DFT results

crystal, symmetry, case, theory, remark, result
CoCuIn, I4mm, at 8 GPa, PBEsol+DMFT, -, largest lasting moment of a d shell in the paramagnet 0.391 μB; largest instantaneous moment of a d shell 1.436 μB; mass enhancement of the quasiparticles 1.628
HfWVTe6, #156, -, PBEsol+DMFT, -, largest lasting moment of a d shell in the paramagnet 1.417 μB; largest instantaneous moment of a d shell 2.297 μB; mass enhancement of the quasiparticles 1.858
VFeCoAg, #47, -, PBEsol+DMFT, -, largest lasting moment of a d shell in the paramagnet 0.977 μB; largest instantaneous moment of a d shell 2.040 μB; mass enhancement of the quasiparticles 2.133
C10H24Cu2N4O8, #2, at 0.5 gigapascals, PBEsol+DMFT, not the ground state, largest lasting moment of a d shell in the paramagnet 0.820 μB; largest instantaneous moment of a d shell 0.921 μB
CaRhO, #131, -, PBEsol+DMFT, -, largest lasting moment of a d shell in the paramagnet 0.261 μB; largest instantaneous moment of a d shell 1.158 μB; mass enhancement of the quasiparticles 1.371
tetragonal La2CoO4, I4/mmm, -, PBEsol+DMFT, -, largest lasting moment of a d shell in the paramagnet 2.770 μB; largest instantaneous moment of a d shell 2.818 μB
FeBiO4, #88, at 1.5 gigapascals, PBEsol+DMFT, -, largest lasting moment of a d shell in the paramagnet 3.109 μB; largest instantaneous moment of a d shell 3.382 μB
CaLaFe4Si4, #123, constrained to the CaLaFe4Ge4 lattice, PBEsol+DMFT, -, largest lasting moment of a d shell in the paramagnet 0.442 μB; largest instantaneous moment of a d shell 1.746 μB; mass enhancement of the quasiparticles 1.514
Co6PdFe, #25, -, PBEsol+DMFT, -, largest lasting moment of a d shell in the paramagnet 2.186 μB; largest instantaneous moment of a d shell 2.579 μB
Pt3Mn4, R3, at 15 GPa, PBEsol+DMFT, not the ground state, largest lasting moment of a d shell in the paramagnet 1.442 μB; largest instantaneous moment of a d shell 2.492 μB; mass enhancement of the quasiparticles 2.858
Ba3Ta2CrO9, #164, -, PBEsol+DMFT, -, largest lasting moment of a d shell in the paramagnet 2.780 μB; largest instantaneous moment of a d shell 2.939 μB
GaCoF6, #148, -, PBEsol+DMFT, -, largest lasting moment of a d shell in the paramagnet 3.819 μB; largest instantaneous moment of a d shell 3.841 μB
LuFeZn4, F-43m, -, PBEsol+DMFT, -, largest lasting moment of a d shell in the paramagnet 1.416 μB; largest instantaneous moment of a d shell 2.130 μB; mass enhancement of the quasiparticles 2.547
FeCo2Ni2, #160, +0.75% equibiaxial strain in (0001), PBEsol+DMFT, -, largest lasting moment of a d shell in the paramagnet 1.609 μB; largest instantaneous moment of a d shell 2.303 μB; mass enhancement of the quasiparticles 2.499
MnFePd3Ni3, #12, -, PBEsol+DMFT, -, largest lasting moment of a d shell in the paramagnet 3.828 μB; largest instantaneous moment of a d shell 3.934 μB
La2MnZnAs2S2, #115, -0.5% equibiaxial strain in (100), PBEsol+DMFT, -, largest lasting moment of a d shell in the paramagnet 4.565 μB; largest instantaneous moment of a d shell 4.616 μB
LaCoAs, #109, -, PBEsol+DMFT, -, largest lasting moment of a d shell in the paramagnet 0.444 μB; largest instantaneous moment of a d shell 1.479 μB; mass enhancement of the quasiparticles 1.576
Ti4CoCu, #123, -0.5% equibiaxial strain in (110), PBEsol+DMFT, -, largest lasting moment of a d shell in the paramagnet 0.298 μB; largest instantaneous moment of a d shell 1.675 μB; mass enhancement of the quasiparticles 1.323
CaMn2P2, #139, +1% equibiaxial strain in (001), PBEsol+DMFT, -, largest lasting moment of a d shell in the paramagnet 0.973 μB; largest instantaneous moment of a d shell 2.103 μB; mass enhancement of the quasiparticles 2.277
Ti3Pd2PtIn3, #189, +2.4% [0001] uniaxial strain, PBEsol+DMFT, -, largest lasting moment of a d shell in the paramagnet 0.446 μB; largest instantaneous moment of a d shell 1.683 μB; mass enhancement of the quasiparticles 1.486
BeMn3Te4, #115, +2.25% [110] uniaxial strain, PBEsol+DMFT, -, largest lasting moment of a d shell in the paramagnet 4.801 μB; largest instantaneous moment of a d shell 4.821 μB
PdPtSi, #129, -, PBEsol+DMFT, -, largest lasting moment of a d shell in the paramagnet 0.018 μB; largest instantaneous moment of a d shell 0.729 μB; mass enhancement of the quasiparticles 1.012
Ga2CrTeO8, Cmmm, +2.4% biaxial strain in the (001) plane, PBEsol+DMFT, -, largest lasting moment of a d shell in the paramagnet 2.041 μB; largest instantaneous moment of a d shell 2.373 μB
cubic perovskite TlNiF3, -, -2% equibiaxial strain in (110), PBEsol+DMFT, -, largest lasting moment of a d shell in the paramagnet 1.934 μB; largest instantaneous moment of a d shell 1.951 μB
V2MoSe6, P-6m2, -1% uniaxial strain along [11-20], PBEsol+DMFT, -, largest lasting moment of a d shell in the paramagnet 0.581 μB; largest instantaneous moment of a d shell 1.864 μB; mass enhancement of the quasiparticles 1.616
CoNi5S8, #216, -, PBEsol+DMFT, -, largest lasting moment of a d shell in the paramagnet 0.239 μB; largest instantaneous moment of a d shell 1.539 μB; mass enhancement of the quasiparticles 1.279
Ti3Ta2N4, C2/m, at 4 GPa, PBEsol+DMFT, -, largest lasting moment of a d shell in the paramagnet 0.090 μB; largest instantaneous moment of a d shell 1.450 μB; mass enhancement of the quasiparticles 1.101
Fe4STe3, #99, -, PBEsol+DMFT, -, largest lasting moment of a d shell in the paramagnet 1.995 μB; largest instantaneous moment of a d shell 2.470 μB
FeCo3Ag, Cmcm, -, PBEsol+DMFT, -, largest lasting moment of a d shell in the paramagnet 2.446 μB; largest instantaneous moment of a d shell 2.690 μB
Fe3Mn, #10, -, PBEsol+DMFT, -, largest lasting moment of a d shell in the paramagnet 1.832 μB; largest instantaneous moment of a d shell 2.628 μB
TiCrP, P-62m, -, PBEsol+DMFT, -, largest lasting moment of a d shell in the paramagnet 0.257 μB; largest instantaneous moment of a d shell 1.920 μB; mass enhancement of the quasiparticles 1.278
Fe3Pt2Ni, P3m1, -, PBEsol+DMFT, -, largest lasting moment of a d shell in the paramagnet 2.630 μB; largest instantaneous moment of a d shell 2.827 μB